Computed values

Crystal  Symmetry  System  Method  Theoretical minimum direct band gap [eV]
Ga3Al2P5  R3m  (11-20) surface, 7.7 Å film  DFT (PBEsol)  1.494